Formula	Symmetry	Method	Remark	Computed lowest direct bandgap [eV]	Computed band-gap energy (incl. SOC) [eV]
BaSrPrSbO6	F-43m	hybrid DFT (HSE06)	4f levels left out	5.33	5.33